Simulation summary

## isolated slab with 8 metal-atom layers built from bulk ferroelectric Pca21 ZrO₂ in the (011) orientation, polar axis along c, 1 O replaced by NH on each surface per 38 Å² cell
r2SCAN+rVV10 results
remark: not checked against measurements; it may have no barrier to the lower form; only metastable
mean bond distance to the cations for 3-coordinate NH on the positively polarised face: 2.30 Å
⟨q_Bader⟩ for NH coordinated by 3 cations on the positive polar face: -1.24 e
mean d(M–O_2c) at the P⁺ surface: 2.01 Å
average Bader charge of 2-fold coordinated O on the positive polar surface: -1.29 e
mean d(M–O_3c) at the P⁺ surface: 2.13 Å
average Bader charge of 3-fold coordinated O on the positive polar surface: -1.31 e